{"formula": "TaPt₂Zn₂", "sg": "Cmmm, #65", "xc": "r2SCAN", "interband ε2 (0.5 eV)": 22, "interband ε2 (0.75 eV)": 31, "interband ε2 (1 eV)": 32, "interband ε2 (1.25 eV)": 24, "interband ε2 (1.5 eV)": 24, "interband ε2 (2 eV)": 23}
{"formula": "Cs₂PaUSe₆", "sg": "Fm-3m, #225", "xc": "r²SCAN+rVV10", "energy above hull [meV/atom]": 1, "cohesive energy [eV/atom]": 4.62, "density [g/cm³]": 6.12, "formation energy with spin-orbit coupling [eV/atom]": -1.571}
{"formula": "La₄RhInGe₄", "sg": "C2/m, #12", "xc": "r2SCAN", "field gradient Vzz (Rh) [×10²¹ V/m²]": 3.74, "field gradient's asymmetry (Rh)": 0.78}
{"formula": "AcAs", "sg": "Fm-3m, #225", "xc": "HSE06", "theoretical band gap [eV]": 0.42}
{"formula": "Cu₄In₃Sn", "sg": "Pmm2, #25", "xc": "r2SCAN", "resistivity times mean free path along worst axis [×10⁻¹⁶ Ω m²]": 12.8}
{"formula": "BaRh₂O₆", "sg": "P-31m, #162", "xc": "r2SCAN", "elastic constant (C11) [GPa]": 202, "elastic constant (C12) [GPa]": 121, "elastic constant (C13) [GPa]": 50.7, "elastic constant (C33) [GPa]": 95.7, "elastic constant (C44) [GPa]": 29.6, "elastic constant (C15) [GPa]": 14.2}
{"formula": "Cs2Tl2Te2Se", "sg": "C2/m", "xc": "r²SCAN+rVV10", "states at Fermi level with spin-orbit coupling [per eV per atom]": 0.09}
{"formula": "SrRhZn2Ga", "sg": "P4/mmm", "xc": "r2SCAN", "unscreened plasma energy of free electrons [eV]": 3.22, "least unscreened plasma energy over polarisations [eV]": 3.06, "lowest plasmon [eV]": 12.42, "sunlight absorbed by an opaque piece [%]": 58, "daylight through a 10 nm film [%]": 33, "width of hyperbolic range [eV]": 0.00}
{"formula": "K₂WO₃S", "sg": "C2/m, #12", "xc": "r2SCAN", "electrons per atom (filled shells, K 3p)": 6.0, "band centre from the valence band top (filled shells, K 3p) [eV]": -12.05, "electrons per atom (filled shells, W 5d)": 3.5, "band centre from the valence band top (filled shells, W 5d) [eV]": -3.86, "electrons per atom (filled shells, O 2p)": 4.8, "band centre from the valence band top (filled shells, O 2p) [eV]": -2.66}
{"formula": "Y2Ag", "sg": "Pnma", "xc": "r2SCAN", "interband ε2 (0.5 eV)": 50, "interband ε2 (0.75 eV)": 33, "interband ε2 (1 eV)": 32, "interband ε2 (1.25 eV)": 24, "interband ε2 (1.5 eV)": 25, "interband ε2 (2 eV)": 15}
{"formula": "Gd₄NCl₅", "sg": "C2/m, #12", "xc": "r²SCAN shifted to the HSE06 gap", "refractive index at 589 nm (at 11° from b)": 2.49, "refractive index at 589 nm (at 11° from a)": 2.79, "refractive index at 589 nm (perpendicular to the ab plane)": 2.69}
{"formula": "EuCu(CO₃)₂", "sg": "C2/c, #15", "xc": "r²SCAN+U", "nearest neighbours (C–O) [Å]": 1.27, "nearest neighbours (Cu–O) [Å]": 1.89, "nearest neighbours (Eu–O) [Å]": 2.49}